Calculated properties

With r2SCAN, we obtain for MgPd3 (P63/mmc) an unscreened Drude plasma energy of 4.72 eV, a minimum unscreened plasma energy over polarizations of 4.09 eV, a lowest plasmon excitation energy of 7.22 eV, a plasmonic quality factor −ε$_1$/ε$_2$ at 633 nm of 0.26, a percentage of solar radiation absorbed by an opaque slab of 35 % and a luminous transmittance of a 10 nm thick film of 25 %. Calculations on orthorhombic ThMoB$_4$ (Cmmm) with r2SCAN yield a density of electronic states at ε$_F$ of 0.33 per eV per atom. With r2SCAN+U, we obtain for trigonal PbNiAtO$_6$ (P312) an atomic volume of 12.7 Å^3/atom. Calculations on monoclinic AuVTe$_4$ (C2/m) with r2SCAN+rVV10 yield a magnitude of the spin contribution to the vanadium magnetic moment in the presence of SOC of 1.94 Bohr magnetons. With r2SCAN, we obtain for orthorhombic SrNiP$_2$ (Cmcm) an energy width ΔE of the hyperbolic window of 0.00 eV and an average interband contribution to Im(ε) in the 800–2500 nm range of 28. Calculations on cubic Nd$_3$Cu$_3$Sb$_4$ (I$\bar{4}$3d) with r2SCAN yield a bulk modulus B$_0$ of 79 GPa. With r2SCAN, we obtain for Zr2NiPdAg2In2 (P-4m2) an elastic tensor component C$_{11}$ of 201 GPa, an elastic tensor component C$_{12}$ of 72.8 GPa, an elastic tensor component C$_{13}$ of 125 GPa, an elastic tensor component C$_{33}$ of 149 GPa, an elastic tensor component C$_{44}$ of 66.0 GPa and an elastic tensor component C$_{66}$ of 15.4 GPa. With r2SCAN+U, we obtain for Magnéli phase V$_5$O$_9$ (P$\bar{1}$) a saturation magnetization of 0.58 T and a spin polarisation at the Fermi level of 100 %. Calculations on tetragonal NbPd$_{15}$Sn$_4$ (P4/mmm) with r2SCAN yield an average interband contribution to Im(ε) in the 800–2500 nm range of 49. With r2SCAN, we obtain for orthorhombic Sr$_3$In$_8$Ge$_3$ (Immm) a mean Sr Bader volume of 20.9 Å³, a mean In Bader volume of 29.2 Å³ and a mean Ge Bader volume of 26.6 Å³. Calculations on orthorhombic La$_2$MnScS$_5$ (Cmc2$_1$) with HSE06 yield a computed band-gap energy of 0.00 eV. With r2SCAN, we obtain for CuAg2Zn5 (I4/mmm) a Cu 3d projected DOS at the Fermi level (states/eV per Cu atom) of 0.058, an Ag 4d projected DOS at the Fermi level (states/eV per Ag atom) of 0.030 and a Zn 3d projected DOS at the Fermi level (states/eV per Zn atom) of 0.005.